Simulation summary

With DFT-r2SCAN, we obtain for the (010) facet of NaSrFe4As4 (Cmmm) a surface energy σ of 0.59 J/m^2.

Calculations on the (110) facet of La16Pd15GeSb32 (I-42m) with r2SCAN+rVV10 yield a surface energy σ of 1.01 J/m^2.

Calculations on the (121) facet of Cu4Ge (I4/m) with DFT-r2SCAN yield a surface energy σ of 1.16 J/m^2.

Calculations on the (110) surface of Ru2NbAl (Fm-3m) with DFT-r2SCAN yield a surface energy σ of 2.79 J/m^2.

Calculations on the (001) facet of Ca3CoC4 (C2/m) (non-spin-polarized) with DFT-r2SCAN yield a surface energy σ of 0.83 J/m^2.

With r2SCAN+rVV10, we obtain for the (31-1) facet of InSb15Br48 (Cm) a surface energy σ of 0.17 J/m^2.

With DFT-r2SCAN, we obtain for the (13-1) facet of Cu2GeSe2S (Cc) a surface energy σ of 0.42 J/m^2.

Calculations on the (110) facet of Ta2Ir (P42/mnm) with DFT-r2SCAN yield a surface energy σ of 3.01 J/m^2.